Calculated properties

When holes in the valence band of rankinite (tricalcium disilicate) is calculated with HSE06+SOC, the thermoelectric power (TEP) at 300 K with doping of 1e+18 per cubic centimetre is 646 μV K⁻¹, the thermoelectric power (TEP) at 300 K with doping of 1e+19 per cubic centimetre is 448 μV K⁻¹, the thermoelectric power (TEP) at 300 K with doping of 1e+20 per cubic centimetre is 254 μV K⁻¹ and the thermoelectric power (TEP) at 300 K with doping of 1e+21 per cubic centimetre is 77 μV K⁻¹. We ran r²SCAN+SOC on holes in GeOF2 (space group Pnna) (remark: The holes are so heavy that they may hop rather than move in bands, which the calculation assumes) and found that its thermoelectric power (TEP) at 300 K with doping of 1e+18 per cubic centimetre is 844 μV K⁻¹, its thermoelectric power (TEP) at 300 K with doping of 1e+19 per cubic centimetre is 646 μV K⁻¹, its thermoelectric power (TEP) at 300 K with doping of 1e+20 per cubic centimetre is 447 μV K⁻¹ and its thermoelectric power (TEP) at 300 K with doping of 1e+21 per cubic centimetre is 249 μV K⁻¹. When free carriers (electrons) in BaAgScS3 (space group #11) is calculated with r²SCAN+SOC (remark: The undoped crystal's own electrons and holes change the coefficient by 10 μV/K or more up to 10¹⁸ per cm³ at 900 K, and the second set's often at heavier doping and lower temperature too. Those values hang on the gap, and on giving electrons and holes the same relaxation time. r2SCAN usually makes a gap too narrow. HSE06 gives these bands a gap of 1.66 eV), the thermoelectric power (TEP) at 300 K with doping of 1e+18 per cubic centimetre is -454 μV K⁻¹, the thermoelectric power (TEP) at 300 K with doping of 1e+19 per cubic centimetre is -261 μV K⁻¹, the thermoelectric power (TEP) at 300 K with doping of 1e+20 per cubic centimetre is -100 μV K⁻¹ and the thermoelectric power (TEP) at 300 K with doping of 1e+21 per cubic centimetre is -22 μV K⁻¹. When holes in the valence band of antiperovskite rubidium auride oxide (space group #221) is calculated with HSE06+SOC, the thermoelectric power (TEP) at 300 K with doping of 1e+18 per cubic centimetre is 733 μV K⁻¹, the thermoelectric power (TEP) at 300 K with doping of 1e+19 per cubic centimetre is 535 μV K⁻¹, the thermoelectric power (TEP) at 300 K with doping of 1e+20 per cubic centimetre is 339 μV K⁻¹ and the thermoelectric power (TEP) at 300 K with doping of 1e+21 per cubic centimetre is 162 μV K⁻¹.